compound & system & method & remark & result \\
\hline
pristine α-Al2O3(0001) & N atom (bonded to 2 C and Hf) of intact adsorbed Hf(NEtMe)4, coverage 0.73 per nm² & PBEsol ΔSCF on r²SCAN+rVV10 geometries & its lab check passed, but had no case like this & N 1s core-level binding energy (CLBE, from the surface's pre-adsorption vacuum level, aligned to one measured peak) 402.75 eV \\
CH2C(CH)C(CH2)O(ads) → CH2C(C)C(CH2)O(ads) + H(ads) on the Ru(10-11) surface & - & RPBE//rev-vdW-DF2 & - & energy barrier for the surface reaction from the adsorbed initial state 0.58 eV \\
gaseous Mo(NtBu)(OH)2⁻ & doublet, anion of: (tert-butylimido)dihydroxomolybdenum & ωB97X-D3(BJ) & - & molybdenum–nitrogen distance 1.732 Å; distance from the molybdenum centre to a ligand oxygen atom 1.960 Å; bond angle ∠(N–Mo–O) 121 degrees; O–Mo–O angle 118 degrees \\
the aqueous cleavage of the Si-N bond of SiF3-NH2 (a cluster model of silicon nitride) by HF2⁻ & 3 further explicit waters, etchant at 1 mol/L, associative path & ωB97M-V/SMD//B3LYP-D4 & this method missed its lab check & ΔE_elec of the reactant complex vs. separated reactants -29.1 kJ mol⁻¹; ΔE_elec of the first intermediate (adduct) vs. separated reactants -89.6 kJ mol⁻¹; Eel(TS2, 2 H transfers) − Eel(separated reactants) -72.7 kJ mol⁻¹; electronic energy of the second intermediate (adduct) relative to the isolated reactants -110.7 kJ mol⁻¹; electronic energy of TS3 (Si–O bond formation) relative to separated reactants -105.9 kJ mol⁻¹; electronic energy of the adduct (third intermediate) referenced to the infinitely separated reactants -156.1 kJ mol⁻¹ \\
reaction SiH3Cl* → SiH3* + Cl* on Si-terminated NiSi2(111) precovered with 3.3 (EtCp) per nm² & 1.54 nm² cell & r²SCAN+rVV10//rev-vdW-DF2 & the same calculation in rev-vdW-DF2 missed its lab check on clean surfaces' barriers; the layer rearranges into a lower form than its reference; the layer has a lower arrangement that the search missed; the barrier may be too high, as the path starts above the reactants' lowest state; the surface itself rearranges; the search may have missed a lower arrangement of the layer & reverse barrier referenced to the products adsorbed separately 1.82 eV \\
SiMe3(NEt2) adsorbed on α-cristobalite SiO2(101) with 2.4 OSiMe3 and 2.4 OH per nm² & coverage 0.61 per nm², intact & r²SCAN+rVV10 & one of several forms of this termination & sum of the net atomic Bader charges over the adsorbate 0.01 e; change in vacuum level on adsorption 0.06 eV \\
amorphous In-Ga-Zn-O (In:Ga:Zn = 5:1:6) & In atom (bonded to 5 O; 2.49 Å from the defect) at interstitial H (charge -1; as H on metal; nearest metals In at 1.9 Å, Zn at 1.9 Å, Zn at 2.4 Å, In at 2.5 Å and Ga at 3.2 Å) & LAK on r²SCAN geometries & such values missed their lab check, which had only other elements; a learned potential made the glass; usually not the lowest form at this charge & ¹¹⁵In quadrupole coupling C_Q (eQV_zz/h) 119 MHz \\
a single Co adatom on Mo(110) with Ni in a quarter of its top layer & - & RPBE & the same calculation in r2SCAN+rVV10 missed its lab check on metal adatoms; the added element's arrangement is assumed & energy change on adsorbing an isolated atom on the surface (negative if bound) -3.917 eV \\
AlN(0001) with NH2 and NH3 coadsorbed on first-layer Al at fractional coverages of 0.75 and 0.25, respectively & etch step *Al + *NH2 + HCl(g) → *Al-Cl + NH3(g) (HCl turning NH2 into NH3), 1.00 nm² cell & rev-vdW-DF2//r²SCAN+rVV10 & not checked against measurements; the polar slab has an unscreened field & reaction energy ΔE at the most favourable site found (isolated reactants to isolated products) -1.05 eV; adsorbed product complex energy with respect to the isolated reactants -0.98 eV \\
an isolated pair of neutral H and C atoms & lowest electronic state found, relative to the separate atoms & scalar-relativistic LDA & not checked against measurements & potential energy of interaction with the atoms 0.05 Å apart 1334.6 eV; potential energy of interaction with the atoms 0.07 Å apart 868.0 eV; potential energy of interaction with the atoms 0.1 Å apart 535.6 eV; potential energy of interaction with the atoms 0.125 Å apart 390.1 eV; potential energy of interaction with the atoms 0.15 Å apart 298.1 eV; potential energy of interaction with the atoms 0.2 Å apart 189.8 eV \\
vacant O site near the boundary between non-crystalline Al2O3 and non-crystalline In3GaZn2O8 & 0.4 Å into the amorphous Al2O3 from interface 1, at a site bonded to 3 Al & HISS & one site in one model; one charge is only metastable; the same calculation in HSE06 missed its lab check & ε(+1/0) − E_VBM, a-In3GaZn2O8 3.44 eV \\
Al(CH3CH(CH2)CH3)2(EtCp) adsorbed on Al/Ir-terminated IrAl(110) & - & detailed balance with unit sticking on r²SCAN+rVV10//rev-vdW-DF2 & the same calculation in rev-vdW-DF2 missed its lab check on binding energies & log10(k_des/s⁻¹) at 200 °C -20.6; log10(k_des/s⁻¹) at 300 °C -13.2; log10(k_des/s⁻¹) at 400 °C -8.1 \\